Calculated properties

- a-In–Ga–Zn–O with cation ratio In:Ga:Zn = 10:1:1, In atom (with a share of the trapped electrons; neighbours O at 2.11, 2.15, 2.15 and 2.17 Å; nearest metal In at 2.99 Å; 1.99 Å from the defect) at an O vacancy holding one H (charge -1; as H on metal; the missing O was bonded to 4 In; nearest metals In at 2.0 Å, In at 2.0 Å, In at 2.5 Å, In at 2.5 Å and Zn at 3.4 Å): r²SCAN (remark: not checked against measurements; a learned potential made the glass; it may ionize in a larger cell; metals trap two of the electrons, and in HSE06 such forms are almost never as stable as charge +1; without the cell's charged background, about 0.2 eV higher per unit of positive charge; with the core hole its sign may differ) initial-state In 1s binding-energy shift (relative to its element's mean in the defect-free film) 0.06 eV, initial-state In 1s binding-energy shift (relative to the same atom without the defect) 0.27 eV
- a-In–Ga–Zn–O with cation ratio In:Ga:Zn = 2:3:1, In atom (bonded to 6 O; 3.72 Å from the defect) at an O vacancy holding one H (charge +1; as H on metal; the missing O was bonded to 2 In and 2 Ga; nearest metals Ga at 1.9 Å, In at 2.3 Å, Ga at 2.5 Å, In at 2.8 Å and Ga at 3.6 Å): r²SCAN (remark: not checked against measurements; a learned potential made the glass; without the cell's charged background, about 0.2 eV higher per unit of positive charge; with the core hole its sign may differ) initial-state In 1s binding-energy shift (relative to its element's mean in the defect-free film) 0.26 eV, initial-state In 1s binding-energy shift (relative to the same atom without the defect) 0.16 eV
- amorphous In-Zn oxide (In:Zn = 1:2), In atom (bonded to 4 O; to 5 O without the defect; 3.27 Å from the defect) at an O vacancy holding two H (charge +2; as one H on metal and a hydroxyl; the missing O was bonded to 2 In and 2 Zn; nearest metals Zn at 1.9 Å, In at 2.4 Å, Zn at 2.7 Å, In at 2.7 Å and Zn at 3.1 Å): r²SCAN (remark: not checked against measurements; a learned potential made the glass; without the cell's charged background, about 0.2 eV higher per unit of positive charge; with the core hole its sign may differ) initial-state In 1s binding-energy shift (relative to its element's mean in the defect-free film) 0.30 eV, initial-state In 1s binding-energy shift (relative to the same atom without the defect) 0.35 eV
- a-In–Ga–Zn–O with cation ratio In:Ga:Zn = 3:2:1, In atom (neighbours O at 2.09, 2.12, 2.13, 2.20 and 2.23 Å; nearest metal Ga at 3.27 Å), melt-quench model no. 6, without defects: r²SCAN (remark: not checked against measurements; a learned potential made the glass) initial-state In 1s binding-energy shift (relative to its element's mean in the defect-free film) 0.18 eV
- In-Ga-O in the amorphous phase (In:Ga at. ratio 2:1), In atom (bonded to 5 O; 2.72 Å from the defect) at an O vacancy (charge 0; the missing O was bonded to 4 In; nearest metals In at 1.8 Å, In at 2.1 Å, In at 2.3 Å, In at 2.7 Å and Ga at 3.7 Å): r²SCAN (remark: not checked against measurements; a learned potential made the glass; with the core hole its sign may differ) initial-state In 1s binding-energy shift (relative to its element's mean in the defect-free film) 0.39 eV, initial-state In 1s binding-energy shift (relative to the same atom without the defect) -0.08 eV
- a-In–Ga–Zn–O with cation ratio In:Ga:Zn = 4:2:3, In atom (bonded to 5 O; 3.20 Å from the defect) at an O vacancy with one H 3.7 Å away (charge -1; as H on metal; the missing O was bonded to 1 In, 1 Ga and 2 Zn; the metals nearest to the vacant site are Zn at 1.6 Å, In at 2.0 Å, In at 2.2 Å, Zn at 2.3 Å and Ga at 3.0 Å): r²SCAN (remark: not checked against measurements; a learned potential made the glass; it may ionize in a larger cell; metals trap two of the electrons, and in HSE06 such forms are almost never as stable as charge +1; without the cell's charged background, about 0.2 eV higher per unit of positive charge; with the core hole its sign may differ) initial-state In 1s binding-energy shift (relative to its element's mean in the defect-free film) 0.27 eV, initial-state In 1s binding-energy shift (relative to the same atom without the defect) -0.35 eV
- amorphous In-Ga oxide (In:Ga = 3:1), In atom (bonded to 4 O; to 5 O without the defect; 2.33 Å from the defect) at an O vacancy (charge +2; the missing O was bonded to 3 In and 1 Ga; nearest metals Ga at 2.0 Å, In at 2.3 Å, In at 2.7 Å, In at 2.8 Å and In at 3.1 Å): r²SCAN (remark: not checked against measurements; a learned potential made the glass; without the cell's charged background, about 0.2 eV higher per unit of positive charge; with the core hole its sign may differ) initial-state In 1s binding-energy shift (relative to its element's mean in the defect-free film) 0.46 eV, initial-state In 1s binding-energy shift (relative to the same atom without the defect) 0.33 eV
- In-Ga-O in the amorphous phase (In:Ga at. ratio 1:1), In atom (bonded to 5 O; 3.78 Å from the defect) at interstitial H (charge -1; as a hydroxyl; nearest metals Ga at 2.3 Å, Ga at 2.6 Å, In at 2.6 Å, Ga at 2.7 Å and In at 2.7 Å): r²SCAN (remark: not checked against measurements; a learned potential made the glass; metals trap two of the electrons, and in HSE06 such forms are almost never as stable as charge +1; includes a lasting rearrangement of the glass; without the cell's charged background, about 0.2 eV higher per unit of positive charge; with the core hole its sign may differ) initial-state In 1s binding-energy shift (relative to its element's mean in the defect-free film) -0.02 eV, initial-state In 1s binding-energy shift (relative to the same atom without the defect) 0.14 eV
- amorphous InGaZnO4 (a-InGaZnO4), In atom (bonded to 6 O; 3.29 Å from the defect) at an O vacancy with one H 2.4 Å away (charge -1; as H on metal; the missing O was bonded to 3 In and 1 Ga; the metals nearest to the vacant site are Ga at 1.4 Å, In at 1.9 Å, In at 2.1 Å, In at 2.5 Å and Ga at 3.4 Å): r²SCAN (remark: not checked against measurements; a learned potential made the glass; it may ionize in a larger cell; metals trap two of the electrons, and in HSE06 such forms are almost never as stable as charge +1; without the cell's charged background, about 0.2 eV higher per unit of positive charge; with the core hole its sign may differ) initial-state In 1s binding-energy shift (relative to its element's mean in the defect-free film) -0.12 eV, initial-state In 1s binding-energy shift (relative to the same atom without the defect) -0.12 eV
- In-Ga-O in the amorphous phase (In:Ga at. ratio 1:5), In atom (bonded to 4 O; 3.52 Å from the defect) at interstitial H (charge +1; as a hydroxyl; nearest metals Ga at 2.5 Å, Ga at 2.6 Å, In at 2.8 Å, Ga at 2.8 Å and Ga at 2.8 Å): r²SCAN (remark: not checked against measurements; a learned potential made the glass; includes a lasting rearrangement of the glass; without the cell's charged background, about 0.2 eV higher per unit of positive charge; with the core hole its sign may differ) initial-state In 1s binding-energy shift (relative to its element's mean in the defect-free film) 0.20 eV, initial-state In 1s binding-energy shift (relative to the same atom without the defect) -0.15 eV
- In-Zn-O in the amorphous phase (In:Zn at. ratio 1:3), In atom (bonded to 5 O; 3.63 Å from the defect) at an O vacancy with one H 3.2 Å away (charge -1; as H on metal; the missing O was bonded to 4 Zn; the metals nearest to the vacant site are Zn at 1.5 Å, Zn at 1.6 Å, Zn at 2.0 Å, Zn at 2.7 Å and Zn at 3.2 Å): r²SCAN (remark: not checked against measurements; a learned potential made the glass; it may ionize in a larger cell; metals trap two of the electrons, and in HSE06 such forms are almost never as stable as charge +1; without the cell's charged background, about 0.2 eV higher per unit of positive charge; with the core hole its sign may differ) initial-state In 1s binding-energy shift (relative to its element's mean in the defect-free film) 0.10 eV, initial-state In 1s binding-energy shift (relative to the same atom without the defect) -0.01 eV
- amorphous In-Ga-Zn oxide (In:Ga:Zn = 1:2:1), In atom (bonded to 4 O and 1 H; to 5 O without the defect; 2.00 Å from the defect) at an O vacancy holding one H (charge -1; as H on metal; the missing O was bonded to 1 In, 1 Ga and 1 Zn; nearest metals Ga at 1.6 Å, Zn at 1.7 Å, In at 2.5 Å, Zn at 3.2 Å and Ga at 3.2 Å): r²SCAN (remark: not checked against measurements; a learned potential made the glass; metals trap two of the electrons, and in HSE06 such forms are almost never as stable as charge +1; without the cell's charged background, about 0.2 eV higher per unit of positive charge; with the core hole its sign may differ) initial-state In 1s binding-energy shift (relative to its element's mean in the defect-free film) 0.25 eV, initial-state In 1s binding-energy shift (relative to the same atom without the defect) 0.05 eV
- In-Zn-O in the amorphous phase (In:Zn at. ratio 2:1), In atom (bonded to 5 O and 1 H; to 5 O without the defect; 2.08 Å from the defect) at interstitial H (charge -1; as H on metal; nearest metals In at 1.8 Å, In at 2.1 Å, In at 2.4 Å, Zn at 3.0 Å and Zn at 3.1 Å): r²SCAN (remark: not checked against measurements; a learned potential made the glass; usually not the lowest form at this charge; without the cell's charged background, about 0.2 eV higher per unit of positive charge; with the core hole its sign may differ) initial-state In 1s binding-energy shift (relative to its element's mean in the defect-free film) -0.21 eV, initial-state In 1s binding-energy shift (relative to the same atom without the defect) -0.17 eV
- In-Zn-O in the amorphous phase (In:Zn at. ratio 5:1), In atom (bonded to 5 O; 2.86 Å from the defect) at an O vacancy holding two H (charge +2; as one H on metal and a hydroxyl; the missing O was bonded to 3 In; nearest metals In at 1.9 Å, In at 2.2 Å, In at 2.7 Å, In at 3.1 Å and In at 3.3 Å): r²SCAN (remark: not checked against measurements; a learned potential made the glass; without the cell's charged background, about 0.2 eV higher per unit of positive charge; with the core hole its sign may differ) initial-state In 1s binding-energy shift (relative to its element's mean in the defect-free film) -0.03 eV, initial-state In 1s binding-energy shift (relative to the same atom without the defect) 0.17 eV
- amorphous In-Ga-Zn oxide (In:Ga:Zn = 4:1:1), In atom (bonded to 5 O; 2.89 Å from the defect) at an O vacancy holding two H (charge 0; as two H on metals; the missing O was bonded to 3 In; nearest metals In at 2.1 Å, In at 2.2 Å, In at 2.2 Å, In at 3.0 Å and In at 3.4 Å): r²SCAN (remark: not checked against measurements; a learned potential made the glass; with the core hole its sign may differ) initial-state In 1s binding-energy shift (relative to its element's mean in the defect-free film) 0.36 eV, initial-state In 1s binding-energy shift (relative to the same atom without the defect) -0.09 eV
- a-In–Ga–Zn–O with cation ratio In:Ga:Zn = 2:1:3, In atom (neighbours O at 2.18, 2.22, 2.22, 2.25 and 2.44 Å; H at 1.79 Å; nearest metal Zn at 3.00 Å; 1.79 Å from the defect) at an O vacancy holding one H (charge -1; as H on metal; the missing O was bonded to 3 In; nearest metals In at 2.1 Å, In at 2.6 Å, In at 2.6 Å, Ga at 2.6 Å and Ga at 3.1 Å): r²SCAN (remark: not checked against measurements; a learned potential made the glass; the structure isn't a minimum in HSE06; it may ionize in a larger cell; metals trap two of the electrons, and in HSE06 such forms are almost never as stable as charge +1; without the cell's charged background, about 0.2 eV higher per unit of positive charge; with the core hole its sign may differ) initial-state In 1s binding-energy shift (relative to its element's mean in the defect-free film) 0.30 eV, initial-state In 1s binding-energy shift (relative to the same atom without the defect) 0.16 eV
- a-In–Ga–Zn–O with cation ratio In:Ga:Zn = 1:4:1, In atom (with a share of the trapped electrons; neighbours O at 2.11, 2.17, 2.24, 2.46 and 2.46 Å; nearest metal Ga at 2.56 Å; 2.75 Å from the defect) at interstitial H (charge -1; as a hydroxyl; nearest metals In at 2.4 Å, Ga at 2.5 Å, Ga at 2.7 Å, In at 2.8 Å and In at 2.8 Å): r²SCAN (remark: not checked against measurements; a learned potential made the glass; metals trap two of the electrons, and in HSE06 such forms are almost never as stable as charge +1; includes a lasting rearrangement of the glass; without the cell's charged background, about 0.2 eV higher per unit of positive charge; with the core hole its sign may differ) initial-state In 1s binding-energy shift (relative to its element's mean in the defect-free film) -0.01 eV, initial-state In 1s binding-energy shift (relative to the same atom without the defect) -0.23 eV
- a-In–Ga–Zn–O with cation ratio In:Ga:Zn = 2:1:2, In atom (with a share of the trapped electrons; neighbours O at 2.15, 2.19, 2.20 and 2.57 Å; nearest metal In at 2.93 Å; 1.46 Å from the defect) at an O vacancy (charge 0; the missing O was bonded to 2 In and 1 Ga; nearest metals In at 1.5 Å, In at 2.0 Å, Ga at 2.1 Å, Ga at 3.2 Å and Zn at 3.4 Å): r²SCAN (remark: not checked against measurements; a learned potential made the glass; with the core hole its sign may differ) initial-state In 1s binding-energy shift (relative to its element's mean in the defect-free film) 0.29 eV, initial-state In 1s binding-energy shift (relative to the same atom without the defect) -0.03 eV
- amorphous In2O3 (a-In2O3), In atom (bonded to 5 O; to 6 O without the defect; 2.31 Å from the defect) at an O vacancy (charge +2; the missing O was bonded to 3 In; nearest metals In at 2.3 Å, In at 2.4 Å, In at 3.3 Å, In at 3.4 Å and In at 4.0 Å): r²SCAN (remark: not checked against measurements; a learned potential made the glass; includes a lasting rearrangement of the glass; without the cell's charged background, about 0.2 eV higher per unit of positive charge; with the core hole its sign may differ) initial-state In 1s binding-energy shift (relative to its element's mean in the defect-free film) -0.19 eV, initial-state In 1s binding-energy shift (relative to the same atom without the defect) 0.12 eV
- amorphous In-Ga-Zn oxide (In:Ga:Zn = 2:1:1), In atom (bonded to 5 O; 3.22 Å from the defect) at an O vacancy holding one H (charge -1; as H on metal; the missing O was bonded to 1 In, 2 Ga and 1 Zn; nearest metals Ga at 1.6 Å, Ga at 1.6 Å, Zn at 2.1 Å, In at 2.1 Å and In at 3.7 Å): r²SCAN (remark: not checked against measurements; a learned potential made the glass; it may ionize in a larger cell; metals trap two of the electrons, and in HSE06 such forms are almost never as stable as charge +1; without the cell's charged background, about 0.2 eV higher per unit of positive charge; with the core hole its sign may differ) initial-state In 1s binding-energy shift (relative to its element's mean in the defect-free film) 0.34 eV, initial-state In 1s binding-energy shift (relative to the same atom without the defect) -0.06 eV
- In-Ga-O in the amorphous phase (In:Ga at. ratio 1:2), In atom (bonded to 6 O; 3.68 Å from the defect) at an O vacancy holding one H (charge -1; as H on metal; the missing O was bonded to 3 Ga; nearest metals Ga at 1.6 Å, In at 2.2 Å, Ga at 2.3 Å, Ga at 2.9 Å and Ga at 3.4 Å): r²SCAN (remark: not checked against measurements; a learned potential made the glass; metals trap two of the electrons, and in HSE06 such forms are almost never as stable as charge +1; without the cell's charged background, about 0.2 eV higher per unit of positive charge; with the core hole its sign may differ) initial-state In 1s binding-energy shift (relative to its element's mean in the defect-free film) -0.60 eV, initial-state In 1s binding-energy shift (relative to the same atom without the defect) -0.01 eV